DFT results

Crystal	Space group	Case	Functional	Remark	Surface energy per unit area [J/m2]
tetragonal CoGaZr4	P4/mcc	(101) facet, 4.1 Å film	vdW-DF3-opt1	doubtful: it includes the strain energy of another functional's geometry	1.88
monoclinic Rb2Te5	C2/m	(110) facet, 20.2 Å film	MACE-MPA-0 (machine-learned potential)	-	0.12
Sr2Zn6Ga3	P-62m	(10-10) surface, 20.0 Å film	MACE-MPA-0 (machine-learned potential)	-	0.63
tetragonal IrPtRh2	P4/mmm	(110) facet, 5.7 Å film	DFT-PBEsol	-	2.81
Ti2Rh6B	Fm-3m	(111) surface, 13.5 Å film	PET-OMat-S (machine-learned potential)	-	2.07
cubic IrMoTaTi	F-43m	(110) facet, 4.4 Å film	BEEF-vdW	doubtful: it includes the strain energy of another functional's geometry	2.58
Au8Ag3Al2	Cmmm	(010) surface, 14.9 Å film	DFT-PBEsol	-	1.21
tetragonal Br6Tl2W	I4/m	(101) facet, 11.7 Å film	DFT-r2SCAN	-	0.08
La2AgCu	Pmn21	(100) surface, 7.0 Å film	BEEF-vdW	doubtful: it includes the strain energy of another functional's geometry	0.88
tetragonal Sb3Sc2Y	I4/mmm	(100) facet, 4.2 Å film	SevenNet-0 (machine-learned potential)	-	0.87
orthorhombic AlCo2Zr2	Immm	(010) facet, 10.4 Å film	DFT (LDA)	doubtful: it includes the strain energy of another functional's geometry	2.37
cubic Al2CoFe	Fm-3m	(110) facet, 4.0 Å film	EAM (force field)	-	1.25